Simulation summary

* P solute at the Σ5(310)[001] STGB in bcc W, solute on the roomiest W site, 0.79 nm² of boundary per solute atom: DFT-r2SCAN (remark: this method missed its lab check) ΔE_seg (bulk W substitutional reference, negative = exothermic segregation) -1.44 eV